Computed values

Task: estimate the r²SCAN result for MgHfZr₂ (space group R3̄m, rhombohedral).
Answer: Bader partial charge averaged over Mg sites 0.96 e, Bader partial charge averaged over Hf sites 0.14 e and Bader partial charge averaged over Zr sites -0.52 e